DFT results

At the r2SCAN0 level, RbBeF3 (rubidium beryllium fluoride) (Pm-3m, #221) shows an energy of formation of -3.02 eV/atom.

According to r2SCAN+rVV10, Nb9Se (niobium selenide) (P4/mmm, #123) has an energy of formation of -0.09 eV/atom.

At the r2SCAN+rVV10 level, BaPb(BO3)2 (R-3, #148) shows an energy of formation of -2.37 eV/atom.

According to DFT (r2SCAN), BaPbMnO4 (barium lead manganese oxide) (I4mm, #107) has an energy of formation of -2.10 eV/atom.

According to DFT-PBE, Sc3Ni4Si2B2 (Immm, #71) has an energy of formation of -0.65 eV/atom.

According to hybrid DFT (HSE06), CsRb2OCl (I4/mcm, #140) has an energy of formation of -1.34 eV/atom.

At the DFT (r2SCAN) level, YB4 (yttrium boride) (P4/mbm, #127) shows an energy of formation of -0.66 eV/atom. In experiments on it, the formation enthalpy is -261.7 kJ/mol (UB4 type, 298 K, reaction calorimetry with Pt).

According to DFT (r2SCAN), NaPH2 (P4_2/mnm, #136) has an energy of formation of -0.22 eV/atom.

According to DFT (r2SCAN), LuScPt2In (P4/mbm) has an energy of formation of -1.16 eV/atom.

At the DFT (r2SCAN) level, LiY2B6 (lithium yttrium boride) (P6/mmm, #191) shows an energy of formation of -0.41 eV/atom.

According to r2SCAN+rVV10, La6Sn3I2Cl4 (P-3m1, #164) has an energy of formation of -1.78 eV/atom.

At the r2SCAN+rVV10 level, MgNi4P2 (magnesium nickel phosphide) (P4_2/mnm, #136) shows an energy of formation of -0.57 eV/atom.

At the DFT (r2SCAN) level, KCa2N6 (potassium calcium nitride) (I4/mmm, #139) shows an energy of formation of -0.41 eV/atom.

According to DFT (r2SCAN), Sr2TaMoO6 (strontium tantalum molybdenum oxide) (I4/m, #87) has an energy of formation of -2.98 eV/atom.

At the DFT (r2SCAN) level, Sr3BeSiP4 (C2, #5) shows an energy of formation of -1.00 eV/atom.

According to hybrid DFT (HSE06), alpha-AgGaO2 (R-3m) has an energy of formation of -1.28 eV/atom.